- Pb4C3Ge (P3m1, #156): r²SCAN+rVV10+SOC density of states within about 0.2 eV of the Fermi energy 0.277 states/eV per atom